Simulation summary

rhombohedral CdAlSbTe (R3m), temperature: 900, carriers: electrons, doping: 19; phonons at Γ and the response to a field (r2SCAN+rVV10); zero-frequency dielectric constant ε(0) given to AMSET 11.2; polar phonon effective energy ħω_eff 23 meV